Calculated properties

clean (110) surface of molybdenum, surface Mo atom (bonded to H and 10 Mo, and to 2 C of the adsorbate; 0.1 Å above the adsorbate-free surface's top heavy atom) beside reacted EtI (split into C2H5 (on Mo) and I (on Mo)), 0.89 nm⁻² coverage by PBEsol ΔSCF on r2SCAN+rVV10 geometries (remark: its lab check passed, but had no case like this; other products may be lower) => core-level Mo 3d5/2 binding energy (from the Fermi level, calibrated to one measured line) 227.86 eV, core-level Mo 3d5/2 binding-energy shift (relative to the substrate's own line) -0.04 eV
bare Ru(0001), O atom (bonded to H and C) of intact adsorbed EtCOOH, coverage 0.99 per nm² by r2SCAN ΔSCF on r2SCAN+rVV10 geometries (remark: its lab check passed, but had no case like this) => core-level O 1s binding energy (from the Fermi level, calibrated to one measured line) 533.21 eV
RuAl (space group Pm-3m), Mn migration by the vacancy mechanism, on Al's site, paired with a vacancy of Al by PBEsol on r2SCAN geometries (remark: the same calculation in r2SCAN missed its lab check; the vacancy wasn't relaxed in its final electronic state) => activation energy of diffusion at a fixed vacancy concentration 4.21 eV
m-phase HfO2(001) film between TiN(111) contacts, O atom (bonded to 2 Hf at 2.11 to 2.36 Å and 3 Ti at 2.12 to 2.38 Å; 1.4 Å outside the electrode's outer plane) in a stack by r2SCAN ΔSCF (remark: atoms' shifts narrowly missed their lab check; one small model of the interface; the shift's zero is unsure by a few tenths of an eV) => core-level O 1s binding-energy shift (relative to the mean line 3 to 5.5 Å from the metal in the monoclinic HfO2(001)) 0.17 eV
m-HfO2, F_O–V_O center, 3-fold Hf-coordinated O site (mean distance 2.08 Å) and 3-fold Hf-coordinated O site (mean distance 2.08 Å), total magnetic moment 0 μB for q = +3 and 1 μB for q = +2 by DD-r2SCAN (remark: the pair isn't bound at some charges; such values missed their lab check) => relaxation energy (charge +3, from the geometry of charge +2) 1.34 eV, Huang Rhys factor (charge +3, from the geometry of charge +2) 45, effective phonon energy (charge +3, along the +3/+2 configuration coordinate) 26 meV, relaxation energy (charge +2, from the geometry of charge +3) 1.35 eV, Huang Rhys factor (charge +2, from the geometry of charge +3) 44, effective phonon energy (charge +2, along the +3/+2 configuration coordinate) 27 meV
a 6-atom Cu cluster on bare bixbyite In2O3(111), lowest form found, unreacted with the surface by DFT (PBEsol) (remark: the same calculation in r2SCAN+rVV10 missed its lab check; rests on an intact structure that is metastable against reacting with the surface) => energy to split into adsorbed clusters of 4 and 2 atoms 0.98 eV
CH3I* on Si-terminated TiSi(210) (cell axes b < c < a) by rev-vdW-DF2 => shortest bond from adsorbate I to surface Ti 2.82 Å, C-H bond length within the adsorbate 1.09 Å, C-I bond length within the adsorbate 2.19 Å
amorphous In-Ga-Zn-O (In:Ga:Zn = 4:2:3), In atom (bonded to 5 O; to 6 O without the defect; 2.38 Å from the defect) at an O vacancy holding two H (charge +2; as one H on metal and a hydroxyl; the missing O was bonded to 2 In and 2 Ga; nearest metals Ga at 1.8 Å, Ga at 2.2 Å, In at 2.4 Å, In at 2.5 Å and Zn at 3.5 Å) by LAK on r2SCAN geometries (remark: such values missed their lab check, which had only other elements; a learned potential made the glass) => quadrupole coupling C_Q of ¹¹⁵In 279 MHz
otherwise clean Si(001)-(2×1) surface, band of the symmetric Si-H stretch of SiH2 bonded to Ge and Si (one mode per cell) at the reacting site before the step SiH2* → SiH* + H* (bridging neighbouring atoms of two dimers in one row (Si and Ge)), in-plane cell area of 2.4 nm² by DFT (PBEsol) => harmonic wavenumber 2079 cm-1
bare amorphous Al2O3, reaction HfCl4 → HfCl3* + Cl* (dissociative adsorption), 1.11 nm² cell by RPBE//r2SCAN+rVV10 (remark: r2SCAN+rVV10 missed its lab check on barriers; one patch of a glass that a learned potential made) => activation barrier (from the adsorbed state) 0.14 eV, transition-state energy (relative to the separated reactants) -1.42 eV, reverse barrier 0.23 eV
clean surface of InGaZnO4 in the amorphous phase, O atom (bonded to C; one of 5 alike) of intact adsorbed Mo(CO)6, 0.86 nm⁻² coverage by PBEsol ΔSCF on r2SCAN+rVV10 geometries (remark: not checked against measurements; one small patch, and a learned potential made the glass) => core-level O 1s binding-energy shift (relative to O bonded to C in gaseous hexacarbonylmolybdenum) -0.24 eV
reaction Al(dmap)(CH3)* → Al(dmap)* + CH3* on Al/Ni-terminated NiAl(110), dmap: 1-dimethylamino-2-propoxide by rev-vdW-DF2 => Al-C distance in the transition state (breaking bond) 2.70 Å, magnitude of the transition state's imaginary frequency (rigid slab) 94 cm-1, net Bader charge on the adsorbate in the transition state 0.36 e, zero-point correction to the forward barrier -0.04 eV